First-principles data

monoclinic HfO2 (P21/c), La on Hf's site next to interstitial Cu, net spin 0 μB at charge +2 and 1 μB at charge +1, in a metastable form at charge +1 by HISS (remark: such values missed their lab check) → FWHM at 0 K of the luminescence from electron capture by a centre of charge +2 0.61 eV
isolated Hf adatom at the B-type step (triangular microfacet) on Ru(0001) by transition-state theory on PBEsol (remark: the same calculation in r2SCAN+rVV10 missed its lab check on barriers; the search for paths was incomplete; a saddle lies slightly off the traced path) → edge-diffusion jump rate per path along the base of the step at 25 °C 420000 s⁻¹, edge-diffusion jump rate per path along the base of the step at 100 °C 8.7e+06 s⁻¹, edge-diffusion jump rate per path along the base of the step at 250 °C 2.7e+08 s⁻¹, edge-diffusion jump rate per path along the base of the step at 400 °C 1.9e+09 s⁻¹
hydroxylated ($\bar{1}$11) surface of monoclinic ZrO$_{2}$, with 4.5 bridging OH per square nanometre, ordered monolayer of the aminosilane C16H37NSi (O-H* + R-SiMe2(NMe2) → O-SiMe2R* + HNMe2, R = dodecyl), 2.25 molecules per nm², 1 per cell by rev-vdW-DF2 (remark: this kind of calculation missed its lab check; includes a rearrangement of the surface) → z$_{max}$(molecules) − z$_{max}$(uncoated surface), excluding H atoms 8.6 angstrom
a-In-Ga-O (cation ratio In:Ga = 1:2), O atom (neighbours Ga at 1.84 Å (which has 4 O), Ga at 1.87 Å (5 O), Ga at 1.91 Å (4 O)), defect-free, quenched sample 8, 1 eV broadening, energy scale calibrated to ZnO's measured peak by LAK with a full core hole on r²SCAN geometries (remark: not checked against measurements; a learned potential made the glass) → O K-edge XAS cross section at the maximum of the sole peak 1.53 Mb
polar orthorhombic (Pca21) ZrO2 with Sc on 12.5% of the cation sites and compensating vacancies on 3.12% of the O sites, (001) film at -2% biaxial strain, one quasi-random Zr28Sc4O62 cell, single domain, axis 1 the long one and 3 along the polarization as counted from fluorite by GGA-PBEsol (remark: not checked against measurements; the polar phase is strongly distorted) → elastic stiffness C$_{44}$ 56 GPa, elastic stiffness C$_{55}$ 53 GPa, elastic stiffness C$_{66}$ 92 GPa
the aqueous cleavage of the Si-H bond of SiH2(GeH3)-H (a cluster model of SiGe) by HF2⁻ with NH4⁺, 3 further explicit waters, etchant at 1 mol/L, its parts already together, associative path by ωB97M-V/SMD//B3LYP-D4 (remark: this method missed its lab check) → Gibbs energy of activation at 25 °C taken as the largest increase from the reactants or any preceding minimum 76.9 kJ/mol, lg(k/s⁻¹) per bond from Eyring theory at 25 °C and c(preassociated etchant) = 1 mol/L -0.7
solid Cr(C13H15)2 (C13H15 has SMILES CC(C)(C)[c-]1ccc2ccccc21), molecular crystal, space group P21/c, 2 formula units per primitive cell by r²SCAN+rVV10//rev-vdW-DF2 (remark: the same calculation in rev-vdW-DF2 missed its lab check on differences between like compounds) → magnitude of the static lattice energy (vibrations neglected) 149.4 kJ/mol, enthalpy change on sublimation at 298 K 145.5 kJ/mol
O substituting for N at the Σ5 (310)[001] symmetric tilt grain boundary in rock-salt TiN, one solute atom per 0.57 nm² by r²SCAN (remark: not checked against measurements) → Δ(2γ_int) per solute atom in the Rice-Wang model, solute in the as-cleaved position (negative = embrittling) 0.40 eV, change in work of separation per unit area (solute left in its as-cleaved position) 0.11 J/m^2, solute segregation energy to the free surface of TiN, substitutional bulk reference, no migration to another surface site after cleavage (negative favours segregation) -0.23 eV
cyclo[CH(SiI$_{2}$)CHCHCHCH]* on Si/Ti-terminated C54-type TiSi$_{2}$ (131) (cell axes a < b < c) by rev-vdW-DF2 (remark: some starts fell apart, so it may be short-lived) → minimum bond length from adsorbed-species iodine to surface titanium 2.75 angstrom, minimum bond length from adsorbed-species silicon to surface titanium 2.51 angstrom, d$_{min}$(Si_ads-Si_surf) 2.81 angstrom, minimum bond length from adsorbed-species carbon to surface silicon 1.99 angstrom, minimum bond length from adsorbed-species carbon to surface titanium 2.23 angstrom, r$_{max}$(I–Si), adsorbate-internal bonds 2.79 angstrom
α-cristobalite SiO$_{2}$(101) with a single-silanol density of 4.9 nm⁻², reaction Al-O-H* + SiCl4 → Al-O-SiCl3* + HCl (next cycle's ligand exchange; following O-H* + AlMe3 → O-AlMe2* + CH4 and then O-AlMe2* + H2O → O-AlMe(OH)* + CH4 and then O-AlMe(OH)* + H2O → O-Al(OH)2* + CH4; the grafted Al is bonded to one O and one OH of the surface), 1.63 nm² cell by r²SCAN+rVV10 (remark: the starting surface has a lower form) → zero-point energy correction to the activation barrier from the adsorbed state 0.02 eV, ZPE correction to the TS energy (relative to separated reactants) 0.02 eV, ZPE(adsorbed pre-reaction complex) − ZPE(separated reactants) 0.01 eV, zero-point energy correction to the reaction energy (separated reactants to separated products) -0.08 eV
amorphous In-Zn oxide (In:Zn = 1:2), Zn atom (bonded to 4 O; 2.50 Å from the defect) at interstitial H (charge -1; as a hydroxyl; nearest metals Zn at 2.5 Å, Zn at 2.5 Å, In at 2.7 Å, In at 2.9 Å and Zn at 3.0 Å) by r²SCAN (remark: such values missed their lab check; a learned potential made the glass; it may ionize in a larger cell; metals trap two of the electrons, and in HSE06 such forms are almost never as stable as charge +1; includes a lasting rearrangement of the glass) → ⁶⁷Zn quadrupole coupling C_Q (eQV_zz/h) 18.0 MHz, EFG asymmetry parameter η 0.38
clean wurtzite ZnO(10$\bar{1}$0) surface, ligand transfer O* + SiF4 → O-SiF3* + F*, which hands F to a top Zn atom (originally bonded to 3 O), 1.34 nm² cell by transition-state theory on RPBE//r²SCAN+rVV10 (remark: not checked against measurements; a higher saddle may lie on the way; the saddle covers only a later part of the step) → log10 k (k in s⁻¹) at 150 °C, starting from the adsorbed state 8.8, log10 k (k in s⁻¹) at 250 °C, starting from the adsorbed state 9.6, log10 k (k in s⁻¹) at 350 °C, starting from the adsorbed state 10.2
amorphous InGaZnO_x (In/Ga/Zn molar ratio 4/1/1), In atom (bonded to 5 O; 2.27 Å from the defect) at an O vacancy (charge +2; the missing O was bonded to 2 In and 1 Zn; nearest metals Zn at 1.9 Å, In at 1.9 Å, In at 2.3 Å, In at 3.1 Å and In at 3.2 Å) by HSE06 on r²SCAN geometries (remark: such values missed their lab check, which had only other elements; a learned potential made the glass) → ¹¹⁵In NQCC (C_Q) 304 MHz
Nb at the Σ11 (113)[1-10] symmetric tilt grain boundary in fcc Ir, substituting on the most compressed Ir site, one solute atom per 0.86 nm² by r²SCAN (remark: this method missed its lab check) → E$_{seg}$ relative to a substitutional site in bulk Ir (negative if bound) 0.07 eV
pristine platinum (111) substrate, surface Pt atom (bonded to 9 Pt, and to N of the adsorbate; 0.4 Å above the adsorbate-free surface's top heavy atom; one of 3 alike) beside intact adsorbed HfCp(NMe2)3, coverage 0.94 per nm² by RPBE ΔSCF on r²SCAN+rVV10 geometries (remark: its lab check passed, but had no case like this) → Pt 4f7/2 core-level binding energy relative to E$_{F}$ (calibrated against one experimental peak) 71.41 eV, ΔBE(Pt 4f7/2) vs. the substrate peak 0.35 eV
the reaction Ta(NH3)I5* → TaI5* + NH3* on N-terminated ε-TaN(10-11) by harmonic transition-state theory on r²SCAN+rVV10//rev-vdW-DF2 (remark: the same calculation in rev-vdW-DF2 missed its lab check on barriers; the path may rise further; only an estimate, as no saddle converged; a reactant or product has no intact minimum; further bonds break past the saddle) → log10(k$_{f}$/s⁻¹) at 200 °C 12.6, log10(k$_{f}$/s⁻¹) at 300 °C 12.6, log10(k$_{f}$/s⁻¹) at 400 °C 12.7
Zr at the coincidence interface of Mo(110) with β-Si3N4(0001), substituting on the most compressed Mo site, one solute atom per 1.05 nm², matched at 15:2 surface cells, rotated by 19.5°, Si3N4 strained by 3.6% and 1.5% by r²SCAN (remark: not checked against measurements; an idealized interface, with no sites tried inside the Si3N4) → E$_{seg}$ relative to a substitutional site in bulk Mo (negative if bound) -1.13 eV
aqueous [Cr(C$_{2}$HO$_{4}$)(H$_{2}$O)$_{4}$]²⁺ ion, octahedral, quartet, ligand bound by 2 carboxyl O, protonated at carboxyl O; ligand, in any protonation state: oxalate by ωB97M-V/SMD//B3LYP-D4 with 12 explicit outer waters → total charge on the outer waters from IAO population analysis 0.88 e
cobalt (#194), under a constant hydrostatic tension of 2 GPa, in tension along [0001], other stresses relaxed, stress and strain counted from the hydrostatic state by GGA-PBEsol (remark: past the first instability in PBEsol) → true axial stress σ$_{t}$ under 12.5% tensile strain 32.3 GPa, true axial stress σ$_{t}$ under 15% tensile strain 35.2 GPa, true axial stress σ$_{t}$ under 17.5% tensile strain 37.2 GPa, true axial stress σ$_{t}$ under 20% tensile strain 38.4 GPa, true axial stress σ$_{t}$ under 22.5% tensile strain 38.8 GPa, true axial stress σ$_{t}$ under 25% tensile strain 38.9 GPa
SiF adsorbed on Rh(100), 1.16 nm² cell by rev-vdW-DF2 → φ (coverage 10.3 nm⁻²) 6.67 eV, layer-averaged Bader charge of the adsorbates at a surface density of 10.3 nm⁻² 0.86 e, φ (coverage 11.2 nm⁻²) 6.63 eV, layer-averaged Bader charge of the adsorbates at a surface density of 11.2 nm⁻² 0.88 e, φ (coverage 12.0 nm⁻²) 6.56 eV, layer-averaged Bader charge of the adsorbates at a surface density of 12.0 nm⁻² 0.90 e
cubic BN (F-43m) with C at 6.25% of the N positions and a dopant density of 5.3 × 10²¹ /cm³, periodic array of neutral dopants, at the undoped r2SCAN lattice, site symmetry -43m by r²SCAN (remark: not checked against measurements) → average C nearest-neighbor distance 1.573 angstrom, distance of C from the ideal lattice position 0.00 angstrom, mean radius R$_{1}$ of the replaced atom's first coordination shell in the dopant-free host 1.563 angstrom
Si3Ge (P-4m2) with Pb on 12.5% of the Ge sites (1.5×10²¹ cm⁻³), ordered alloy, periodic array of neutral dopants, at the undoped r2SCAN lattice, no spin-orbit coupling by TASK on r²SCAN geometries (remark: not checked against measurements) → impurity scattering potential for electrons (rms matrix element times cell volume) at q = 1.14 Å⁻¹ and 0.20 eV from the conduction band edge 59 eV Å³
niobium nitride (#225), in biaxial tension in (110), equal strains in the plane, free along its normal by r²SCAN (remark: in r2SCAN the structure is unstable, or nearly so, even before it's strained) → in-plane normal stress along [001] at maximum stress (tension positive) 43.8 GPa, normal stress along the in-plane direction transverse to [001] at the highest stress (tensile positive, compressive negative) 73.1 GPa, shortest Nb–N bond length at peak stress among bonds present in the unstrained crystal 2.38 angstrom, maximum Nb–N bond length at peak stress (bonds as defined in the unstrained crystal) 2.78 angstrom
threefold-coordinated Si atom with one dangling bond and three C neighbours, near the interface between SiO$_{2}$ and 4H-SiC(1$\bar{1}$00), 0.2 Å into the 4H-SiC from interface 1, total charge 0, reaction: Si• + HF → Si-F + H by HISS (remark: one path at one site in one model; not checked against measurements) → asymptotic reaction energy (separated reactants to separated products) -0.55 eV